Simulation summary

gaseous InF3(SMe2)⁺, doublet, in loosely held pieces, cation of: (dimethyl sulfide)trifluoroindium; ωB97X-D3(BJ); shortest In–F distance 1.889 Å; In–S separation 3.807 Å
gaseous InF3(thf), name: trifluoro(tetrahydrofuran)indium; ωB97X-D3(BJ); shortest In–F bond length (central atom to ligand) 1.940 Å; longest centre–ligand distance r_max(In–F) 1.952 Å; In–O separation 2.188 Å; min ∠F-In-F 117 degrees; maximum F–In–F valence angle 118 degrees; smallest ∠(F–In–O) 95 degrees
gaseous InF3(SMe2); PBE0-D3(BJ); shortest center-to-ligand In-F distance 1.950 Å; longest In–F coordination distance at the In center 1.964 Å; d_In-S (central atom-ligand bond) 2.594 Å; q(In) of the central atom, IAO 1.50 e; atoms-in-molecules (AIM) charge of the central In atom 1.98 e
gaseous InF3(OMe2)⁻, doublet, in loosely held pieces, anion of: (dimethyl ether)trifluoroindium; ωB97X-D3(BJ); shortest In–F distance 2.025 Å; In–O separation 4.602 Å